Within LDA, L12 TiCo₃ (#221) ([111] axis strained uniaxially by +2.4%) is found to have a DOS near EF (about ±0.2 eV) of 1.363 states/eV per atom, a mean Fermi velocity ⟨vF⟩ of 2.405 10⁵ m/s, a spin polarization ratio near the Fermi energy of -9.31 % and a largest local spin magnetic moment μ_spin of 0.098 μ_B. Ti₃VS₆ (#148) was studied in PBEsol+SOC, where its DOS near EF (about ±0.2 eV) equals 0.578 states/eV per atom, its largest local spin magnetic moment μ_spin equals 1.485 μ_B and its highest atom-resolved orbital moment mL in absolute value equals 0.032 μ_B. Within r2SCAN+SOC, Co₂MnGa (#123) (relaxed from P4/mmm polymorph 1) is found to have a DOS near EF (about ±0.2 eV) of 0.797 states/eV per atom, a largest local spin magnetic moment μ_spin of 3.298 μ_B and a highest atom-resolved orbital moment mL in absolute value of 0.029 μ_B. When Co2MnGa (L21, Fm-3m) is measured, the ordered moment is 3 μB (for Mn). Within WC, Mg3YTe4 (Cmmm) (+3% biaxial strain in the (001) plane, other dimensions held) is found to have a DOS near EF (about ±0.2 eV) of 0.394 states/eV per atom. Within v2-sregTM, Mn₅Ga₂Al (#139) (remark: not the ground state) is found to have a DOS near EF (about ±0.2 eV) of 0.554 states/eV per atom, a spin polarization ratio near the Fermi energy of -41.78 % and a largest local spin magnetic moment μ_spin of 2.315 μ_B. Within r2SCAN+D3(BJ), ordered ZrS₁.₅Se₀.₅ (#42) (12 GPa) is found to have a DOS near EF (about ±0.2 eV) of 0.370 states/eV per atom. CO2 (Fm-3m) was studied in LDA, where its DOS near EF (about ±0.2 eV) equals 0.579 states/eV per atom, its mean Fermi velocity ⟨vF⟩ equals 4.281 10⁵ m/s and its total energy with respect to the Cc structure equals 3000 meV/atom. Within PBEsol, Sc₄BiSe₃ (#47) (+2.4% [010] uniaxial strain, lateral dimensions fixed) is found to have a DOS near EF (about ±0.2 eV) of 0.561 states/eV per atom, an E_strain of 6.347 meV/atom and a uniaxial tensile stress (negative in compression) of 3.982 GPa.